Calculated properties

Task: estimate the HSE06-D3(BJ)//r2SCAN+rVV10 with a ωB97M-V cluster correction result for the etch step (*Si)2(*SiH)Si(CH3) + HCl(g) → (*Si)2SiCl(CH3) + *SiH2 (HCl breaking the Si-Si dimer bond) on silicon (100) surface in the 2×1 reconstruction with one hydrogen atom at each end of every dimer (periodic slab with a lateral area of 1.18 nm²) (remark: r2SCAN+rVV10 missed its lab check on barriers).
Answer: energy barrier from the adsorbed reactants to the transition state 1.42 eV, relative TS energy (separated reactants = 0) 1.28 eV, back-reaction barrier 2.10 eV and overall energy barrier (largest rise from any state to a later one) 1.42 eV

Q: What does ωB97M-V//r2SCAN+rVV10 give for the reaction O-Si(OEt)3* + H2O → O-Si(OH)(OEt)2* + EtOH (co-reactant's ligand exchange; following O-H* + Si(OEt)4 → O-Si(OEt)3* + EtOH; the grafted Si is bonded to one O of the surface) on alpha-cristobalite SiO₂ (101) surface, single silanol coverage 4.9 /nm² (1.63 nm² slab cell) (remark: r2SCAN+rVV10 missed its lab check on barriers; a higher saddle may lie on the way; the saddle covers only part of the step)?
A: The activation barrier from the adsorbed state is 1.43 eV, the saddle-point energy relative to the separated reactants is 0.76 eV and the reverse activation energy from the adsorbed products is 0.83 eV.

Task: estimate the rev-vdW-DF2//r2SCAN+rVV10 result for the etch step (*N)2SiF2 + H(g) → (*N)SiHF2 + *N• (H• breaking the Si-N back bond, from the Si side; once the site has reacted with 1 HF; the site also has a dative bond to *NH2) on NH₂/NH-terminated β-Si₃N₄(0001) (6.0 and 6.0 nm⁻², respectively) (lateral cell area of 1.50 nm²) (remark: r2SCAN+rVV10 missed its lab check on barriers; a lower path may exist; semilocal DFT tends to lower or remove radicals' barriers).
Answer: intrinsic activation energy (relative to the adsorbed reactant) 0.27 eV, transition-state energy vs. reactants at infinite separation 0.03 eV, transition-state energy relative to the final state, ETS − EFS 0.02 eV and overall barrier (largest rise from any state to a later one) 0.27 eV